Within CCSD(T)//ωB97X-D3(BJ), dissociative electron attachment to gas-phase Si2H5 producing SiH2⁻ and SiH3 (remark: not checked against measurements) is found to have a thermodynamic threshold energy at 0 K of 1.32 eV.
Within TASK on r²SCAN geometries, heavily tellurium-doped 3C-SiC (F-43m) with 0.926% silicon-site substitution (4.5×10²⁰ cm⁻³) (periodic array of neutral dopants, at the undoped r2SCAN lattice, no spin-orbit coupling) (remark: not checked against measurements) is found to have a band velocity at the Fermi surface normalized to the undoped band's (corrected for the dopant array's band folding) of 0.97, an unfolded-band spectral weight at kF of 85 %, a Te character of the band at the Fermi surface of 9.3 % and a projection of the pristine host band onto the atom the dopant replaces, at the Fermi surface of 0.6 %.
Interstitial H (charge +1; 5.1 Å into the amorphous SiO2 from the interface; nearest its centre are H at 0.0 Å, O at 1.0 Å and O at 2.3 Å) in a stack of SiO2 on (111) silicon was studied in PBEsol on HSE06 geometries (remark: atoms' shifts narrowly missed their lab check; one small model of the interface), where its defect-induced initial-state O 1s core-level shift for one atom 3.1 Å from the defect center equals 1.27 eV, its defect-induced initial-state O 1s core-level shift for one atom 3.3 Å from the defect center equals 1.22 eV, its initial-state ΔBE(O 1s) due to the defect (single atom, lower ΔBE of 2 site types 3.4 Å from defect center) equals 1.22 eV, its defect-induced O 1s BE shift without final-state effects (one atom 3.4 Å from the defect center, higher signed value of the 2 site types there) equals 1.31 eV, its defect-induced initial-state Si 2p core-level shift for one atom 3.5 Å from the defect center equals 0.87 eV and its defect-induced initial-state Si 2p core-level shift for one atom 3.6 Å from the defect center equals 0.76 eV.
Within ωB97M-V//ωB97X-D3(BJ), the gas-phase dissociative electron attachment e⁻ + GeOCl2 → GeOCl⁻ + Cl (remark: not checked against measurements) is found to have a thermodynamic threshold energy at 0 K of -0.25 eV.
The reaction Hf(NMe2)4 → HfC8H24N4(H)* (in which the surface's O-H bond parts, with what it took from the surface in brackets; Hf(NMe2)4 = tetrakis(dimethylamido)hafnium) at a full inhibitor layer of trimethoxy(phenyl)silane (bound by SiPh(OMe)3 + H* → SiC8H11O2* + CH4O; 2.5 per nm²), less one molecule per cell, on non-crystalline HfO2 with 6.7 surface OH groups per square nanometer (1.19 nm² cell) was studied in r²SCAN+rVV10 (remark: one patch of a glass that a learned potential made; the reference layer relaxed to a lower form), where its Bader net atomic charge of the reacting O at the saddle point equals -1.33 e, its Bader net atomic charge of the reacting H at the saddle point equals 0.55 e and its Bader net atomic charge of the reacting N at the saddle point equals -1.23 e.
The solute Ru on the (100) surface of Cu (space group Fm-3m) (unreconstructed, with the step along [011], on the vicinal (9 -1 1) surface with terraces 11.4 Å wide, one Ru per 7.6 Å of step, with Ru in place of a top-layer Cu atom in the terrace's middle) was studied in DFT-PBEsol (remark: converged only to about 0.04 eV), where its work-function shift Δφ with respect to the clean surface equals 0.11 eV.
An O atom (bonded to 2 In and 2 Zn; 2.54 Å from the defect) at an O vacancy holding one H (charge -1; as H on metal; the missing O was bonded to 1 In, 1 Ga and 1 Zn; nearest metals Ga at 1.4 Å, In at 1.8 Å, Zn at 2.2 Å, In at 3.2 Å and Zn at 3.3 Å) in amorphous oxide with a metal composition of In:Ga:Zn = 4:2:3 was studied in HSE06 on r²SCAN geometries (remark: such values missed their lab check; a learned potential made the glass; it may ionize in a larger cell; metals trap two of the electrons, and in HSE06 such forms are almost never as stable as charge +1), where its oxygen-17 quadrupolar coupling C_Q equals 2.67 MHz.
the CHFCl + F⁻ channel of DEA to gaseous CHF2Cl was studied in B2GP-PLYP-D3(BJ)//ωB97X-D3(BJ) (remark: not checked against measurements), where its thermodynamic threshold energy at 0 K equals 1.59 eV.